Computed values

* cleavage of the Ti–O bond by HCl in water for the TiF$_{3}$-OTi(OH)$_{3}$ cluster model of TiO$_{2}$, 3 additional explicit water molecules, 1 M preassociated etchant, incoming ligand binds to the metal first: ωB97M-V/SMD//B3LYP-D4 (remark: this method missed its lab check; includes the metal's uptake of water; the metal may hold too few waters; forms with a further bridge, which can be much lower, were left out) product complex (PC) electronic energy relative to infinitely separated reactants -82.4 kJ mol⁻¹
* SiH(OH)-Si bond cleavage on model Si(100) (edge of a Si10 cage, H caps, etching species: HF, solvent: water), plus 3 explicit H2O, etchant conc. 1 M, proceeding associatively: ωB97M-V/SMD//B3LYP-D4 (remark: this method missed its lab check) product complex (PC) electronic energy relative to infinitely separated reactants -123.7 kJ mol⁻¹